Calculated properties

gaseous WBr, name: tungsten monobromide by binary-encounter-Bethe (BEB) theory on Hartree-Fock orbitals with an ωB97M-V threshold (remark: not checked against measurements; its ionization threshold is unsure; Hartree-Fock's electronic state may differ from DFT's) => total electron-impact ionization cross section at 8 eV 0.00541 Å², total electron-impact ionization cross section at 10 eV 0.444 Å², total electron-impact ionization cross section at 12 eV 1.41 Å², total electron-impact ionization cross section at 15 eV 3.46 Å², total electron-impact ionization cross section at 20 eV 6.04 Å², total electron-impact ionization cross section at 30 eV 8.75 Å²
gaseous SiMe2(NEtMe), name: (ethylmethylamido)dimethylsilicon by binary-encounter-Bethe (BEB) theory on Hartree-Fock orbitals with an ωB97M-V threshold (remark: not checked against measurements) => total electron-impact ionization cross section at 8 eV 0.399 Å², total electron-impact ionization cross section at 10 eV 0.850 Å², total electron-impact ionization cross section at 12 eV 1.42 Å², total electron-impact ionization cross section at 15 eV 2.90 Å², total electron-impact ionization cross section at 20 eV 7.18 Å², total electron-impact ionization cross section at 30 eV 13.5 Å²